Q: What does transition-state theory on r2SCAN+rVV10 give for the reaction Si-H + CH3OH → Si-OCH3 + H2 of one molecule with one Si-H bond in Si40C44H60 model of a-SiC:H at 42 at% H (one representative bond, length 1.48 Å, reacting Si center with 1 H and 3 C neighbors, departing H with 1 Si) (remark: not checked against measurements; the glass is a bond-switching model; no tunnelling or back reaction)?
A: The lg A at 25 °C (prefactor A in s⁻¹, incl. ZPVE contribution) is 14.6, the log10(k/s⁻¹) at 400 °C, with the molecule already next to the bond is -5.4, the log10 of the number of reactions per bond per second at 400 °C when equilibrated with the gas at 1 bar is -14.4, the lg A at 400 °C (prefactor A in s⁻¹, incl. ZPVE contribution) is 13.3, the log10(k/s⁻¹) at 900 °C, with the molecule already next to the bond is 2.2 and the log10 of the number of reactions per bond per second at 900 °C when equilibrated with the gas at 1 bar is -6.5.

Task: estimate the HSE06 at r2SCAN's lattice result for a Si-for-Al substitution neighboring a Ga-for-Al substitution (SiAl–GaAl) in theta-Al2O3 (charge -1, C1 symmetry, local vibrational mode: the only one, mainly a stretch of O-Si) (remark: its lab check passed, but had no case like this).
Answer: mode frequency (harmonic) 1052 cm^-1

Q: What does DFT-r2SCAN give for an extra Zr atom in amorphous Cu50Zr50 (relaxed from the largest voids, mean over sites) (remark: a learned potential made the glass)?
A: The atoms-in-molecules (AIM) charge on Zr at the saddle of the easiest diffusion jump is 0.51 e, the atoms-in-molecules (AIM) volume of Zr at the saddle of the easiest diffusion jump is 19.5 Å³, the atomic magnetic moment of Zr at the saddle of the minimum-barrier hop is 0 Bohr magnetons and the dNN(Zr) at the saddle point of the lowest-barrier hop is 2.61 Å.

Q: What does RPBE//r2SCAN+rVV10 give for the ligand transfer F* + AlCl(CH3)2 → CH3* + AlFCl(CH3), which hands CH3 to a top Ga atom (originally bonded to 3 F and 2 O; already with 1 CH3 in place of as many F) on fluorinated β-Ga2O3(010) with 11.6 F/nm² (surface unit cell of 1.37 nm²) (remark: not checked against measurements; the surface is metastable, as it has a lower form)?
A: The E(most strongly bound state found) − E(separated reactants) is -1.60 eV.

Q: What does rev-vdW-DF2 give for the band of the antisymmetric Si-O stretch of O bonded to two Si (mixed with the Si-O stretch of OH bonded to Si; bend of OH bonded to Si; the lower in wavenumber of 2 such; 2 modes per cell) at the reacting site after the step O-H* + O-Si(nPr)Cl2* → (O)2Si(nPr)Cl* + HCl (earlier: Si(nPr)Cl3 binds at O-H and loses Cl as HCl) on amorphous SiO2 with 4.1 OH per nm² (1.5 nm² cell) (remark: one small patch, and a learned potential made the glass; the product may have lower forms)?
A: The average length of the bonds undergoing the stretching vibration is 1.666 Å.

Q: What does r2SCAN with a full core hole give for an O atom (neighbours Zn at 1.91 Å (which has 4 O), Zn at 1.98 Å (4 O), Zn at 1.98 Å (4 O), Zn at 2.04 Å (4 O)) in Ga-Zn-O in the amorphous phase (Ga:Zn at. ratio 1:5) (pristine, quenched model 4, 1 eV broadening, energies calibrated against the measured ZnO peak) (remark: such values missed their lab check; a learned potential made the glass)?
A: The onset energy of the oxygen K-edge NEXAFS spectrum at the 0.25 Mb level is 531.80 eV, the E_centroid (O K-edge XAS, 528–548 eV) is 538.81 eV, the energy position of peak 1 of 3 in the O K-edge X-ray absorption near-edge structure is 534.1 eV, the energy position of oxygen K-edge XANES peak 2 of 3 is 539.0 eV and the O K-edge absorption peak energy (3rd of 3 peaks) is 544.7 eV.

Q: What does PBEsol on HSE06 geometries give for Al on Si's site next to Y on Zr's site in ZrSiO4 (I41/amd) (charge -1, spin 1/2, about Cs symmetry)?
A: The N↑ − N↓ summed over all Al atoms is -0.01 electrons, the N↑ − N↓ summed over all O atoms is 1.03 electrons, the N↑ − N↓ summed over all Si atoms is 0.00 electrons, the N↑ − N↓ summed over all Y atoms is 0.00 electrons and the N↑ − N↓ summed over all Zr atoms is -0.02 electrons.

Task: estimate the HSE06 ΔSCF on r2SCAN+rVV10 geometries result for an N atom (bonded to 2 C and Hf, and to Zr of the surface; one of 2 alike) of intact adsorbed Hf(NEtMe)4 on hydroxylated (-111) face of monoclinic-phase ZrO2 bearing 4.5 bridging OH groups per square nanometer (θ = 0.75 nm⁻²) (remark: its lab check passed, but had no case like this; at best metastable, as a reacted form is lower; a bond of the surface opens).
Answer: EB(N 1s) (adsorbate-free surface E_vac = 0, calibrated to one experimental line) 402.23 eV

Task: estimate the RPBE on r2SCAN geometries result for Na migration by the vacancy mechanism in NbSi2 (P6222) (on Si's site, paired with a vacancy of Si) (remark: not checked against measurements; activation energies built on it missed their lab check).
Answer: Em along [001] 1.40 eV, upper bound on the barrier to 3D long-range migration, Em 1.55 eV and energy of the highest solute–vacancy exchange transition state above the lowest-energy solute–vacancy pair 0.08 eV

Q: What does DD-PBE0 on HSE06 geometries give for Ir on Si's site in beta-Si3N4 (P63/m) (charge -1, spin 1, about Cs symmetry, nucleus: N with 2 Si at 1.66 to 1.67 Å and 1 Ir at 1.94 Å, 1.94 Å from the atom with the most spin) (remark: the ground state is unsure)?
A: The ¹⁴N isotropic hyperfine coupling constant is 8.14 MHz, the axial part b of the ¹⁴N hyperfine interaction (A∥ = a_iso + 2b) is -2.54 MHz, the ¹⁴N nuclear quadrupole coupling constant is -1.58 MHz and the ∫(ρ↑ − ρ↓) dV over the atom's Voronoi cell is 0.211 electrons.

Q: What does B2GP-PLYP-D3(BJ)//ωB97X-D3(BJ) give for the gas-phase dissociative electron attachment e⁻ + BMe3(thf) → BMe2(thf)⁻ (as loosely held pieces) + CH3 (thf: tetrahydrofuran) (remark: not checked against measurements)?
A: The 0 K thermochemical threshold energy is 4.38 eV.

Task: estimate the r2SCAN ΔSCF on r2SCAN+rVV10 geometries result for a Cl atom (bonded to 2 Ir of the surface) of reacted SiMe2Cl2 (split into C2H6ClSi (on Ir and O) and Cl (on Ir)) on 0.25 ML O(fcc)/Ir(111)-(2×2) (θ = 0.98 nm⁻²) (remark: not checked against measurements; other products may be lower).
Answer: core-level Cl 2p3/2 binding-energy shift (relative to Cl bonded to Si in gaseous SiMe2Cl2, after adding the adsorbate-free surface's work function) -1.97 eV, initial-state part of the Cl 2p3/2 shift (relative to Cl bonded to Si in gaseous SiMe2Cl2, after adding the adsorbate-free surface's work function) 1.59 eV and final-state (screening) part of the Cl 2p3/2 shift (relative to Cl bonded to Si in gaseous SiMe2Cl2, after adding the adsorbate-free surface's work function) -3.56 eV

Task: estimate the r2SCAN+rVV10 result for tetragonal ZrO2 (P42/nmc) with cation sites 3.12% occupied by Sr and O sites 1.56% vacant for compensation and 3.12% vacant uncompensated (fully relaxed, single Zr31SrO61 SQS) (remark: not checked against measurements).
Answer: tr(ε∞)/3 5.42

Task: estimate the r2SCAN+rVV10 result for antipolar o-HfO2 (Pbca) with 6.25% Lu cation substitution compensated by 1.56% vacancies on the O sublattice (polar-phase (001) in-plane lattice, ε∥ = 0%, this phase in its lowest-energy epitaxial orientation, single quasirandom Hf30Lu2O63 supercell) (remark: not checked against measurements).
Answer: calculated bandgap energy (counting any defect levels) 3.9 eV

Task: estimate the DFT-r2SCAN result for the P-4m2 phase of GaAlAs2 in which silicon substitutes for 12.5% of the gallium atoms (1.4×10²¹ dopants per cm³) (ordered alloy, neutral dopants in a periodic supercell, undoped r2SCAN lattice parameters, without SOC) (remark: the same calculation in HSE06 missed its lab check).
Answer: ΔEBM (pristine host, rigid-band model, equal electron density) 0.504 eV, optical effective mass of the undoped host in the rigid-band approximation at the same electron concentration 0.366 m0 and unscreened plasma frequency ħω_p (rigid-band model of the undoped host, same electron density) 2.27 eV

Q: What does DFT-HSE06 give for a Ge dangling bond (backed by two Si and one Ge) with added OH near the interface of SiO2 on relaxed Si0.75Ge0.25(001) (0.9 Å from interface 1 on the Si0.75Ge0.25 side) (remark: one site in one model; the site was built around H, so may be tight; a lower structure may be missing; the passivant also bonds to other atoms; its rebonding leaves an atom further out short of a bond; not checked against measurements)?
A: The binding energy (positive if bound) relative to a free OH radical, charge +1 before and after is 3.69 eV.

Q: What does DFT-HSE06 give for a Ga-site vacancy close to the interface of SiO2 on the polar GaN faces (interface 1: Ga-polar GaN(0001) against SiO2, site 5.9 Å into GaN with 4 N neighbours) (remark: one site in one model; the defect moves or rebonds away from this site; not converged with the cell's size; an unsure charge correction; this method missed its lab check; includes rebonding)?
A: The trap energy ET − Ev in GaN band-edge reference, vertical transition +3 → +2 is 2.16 eV, the ionic relaxation energy in charge state +2 after a vertical transition from charge state +3 is 1.32 eV, the trap energy ET − Ev in GaN band-edge reference, vertical transition +2 → +3 is -0.30 eV, the ionic relaxation energy in charge state +3 after a vertical transition from charge state +2 is 1.14 eV and the configuration coordinate displacement ΔQ for the +3/+2 transition is 14.0 amu^½ Å.

Task: estimate the r2SCAN+rVV10 result for an antiparallel bilayer of GaSe-type AlSe on HfSe2 sliding from AbC AccA to AbC BaaB stacking (stacking sequence read from the bottom up, capital letters denote anions, lattice-matched by strain) (remark: not checked against measurements).
Answer: ΔE_slide out of AbC AccA stacking 18.90 meV per unit cell, area-normalized sliding barrier for sliding away from AbC AccA stacking 1.556 meV/Å^2, sliding barrier per unit cell out of AbC BaaB stacking 7.46 meV per unit cell and interlayer shear strength (τ_max) starting from AbC AccA stacking 320 MPa

Task: estimate the LC-ωPBE-D3(BJ)/SMD//B3LYP-D4 with no outer waters result for the complex-formation equilibrium Ce(C3H2O4)(H2O)8⁺ + C3H2O4²⁻ = Ce(C3H2O4)2(H2O)4⁻ + 4 H2O in aqueous medium (ligand, in any protonation state: malonate) (remark: the same calculation in ωB97M-V/SMD missed its lab check; the method's mean absolute error on like measurements is 10.4 log units).
Answer: log₁₀ K_bind (25 °C) 14.0

Q: What does DFT-r2SCAN give for the Pd interstitial (Pd_{i}) in ordered In0.5Al0.5P (P-4m2)?
A: The QTAIM charge of the Pd atom with the defect in the +1 charge state is -0.28 e and the QTAIM charge of the Pd atom with the defect in the 0 charge state is -0.31 e.

Task: estimate the DFT-HSE06 result for C on O's site with added H near the interface of amorphous Al2O3 on bixbyite In2O3(001) (0.4 Å into the amorphous Al2O3 from interface 1) (remark: one site in one model; the defect moves or rebonds away from this site; the passivant doesn't stay bonded at the defect; a nearby site is lower; a lower state of another sort isn't counted; includes a wider rearrangement of the stack; an unsure charge correction; its depth differs with its charge; not checked against measurements).
Answer: hydrogen binding energy relative to the gas-phase atom (Fermi level at the valence-band maximum of In2O3 in the bixbyite structure, positive if favourable) 5.34 eV and H binding energy relative to the gas-phase atom (positive when bound, EF midway between the VBM and CBM of bixbyite In2O3) 4.04 eV

Task: estimate the binary-encounter-Bethe (BEB) theory on Hartree-Fock orbitals with an ωB97M-V threshold result for gaseous SnCl2(NH2)2 (name: diamidodichlorotin) (remark: this method missed its lab check).
Answer: total electron-impact ionization cross section at the peak 14.1 Å²

Q: What does PBEsol on HSE06 geometries give for the O vacancy neighboring a W-for-Hf substitution (VO–WHf) in m-HfO2 (charge +1, spin 1/2, on the O site with 4 Hf at a mean 2.20 Å, about C1 symmetry, nucleus: W with 6 O at 1.94 to 2.21 Å, part of the defect and with the most spin) (remark: transition-metal guests' couplings missed their lab check; the orbital term is left out, and may be large; the isotropic part lacks core polarization)?
A: The b(¹⁸³W) (hyperfine tensor with A∥ = a + 2b) is -30.7 MHz.

Q: What does rev-vdW-DF2 give for HI* → H* + I* on C2H5-precovered Ru(0001) (5.9 C2H5/nm²) (1.02 nm² surface supercell) (remark: this method missed its lab check on clean surfaces' barriers; the barrier may be too low, as DFT didn't follow the whole path)?
A: The ETS − EIS, with the adsorbed reactant as initial state is 0.05 eV, the reverse barrier height, Eb,rev, from products at infinite separation on the surface is 2.16 eV and the energy of the activated complex relative to the reactant in the gas phase is -0.21 eV.